1. LaGeP2 (No. 1): r²SCAN+rVV10 average volume per atom 22 Å3/atom